Computed values

| crystal | space group | system | method | net magnetic moment of the vacancy supercell relative to the pristine supercell [Bohr magnetons] |
|---|---|---|---|---|
| Al4CoZnO8 | F-43m | neutral missing O atom (v_O) | r²SCAN+U | 0.00 |
| Sn3AuRb | I4mm | neutral missing Sn atom (v_Sn) | DFT-r2SCAN | 0.00 |
| Fe2LaSr2O7 | I4/mmm | neutral missing O atom (v_O) | r²SCAN+U | 2 |
| PdTaCu2Te4 | P-42m | neutral missing Te atom (v_Te) | r²SCAN+rVV10 | 0.00 |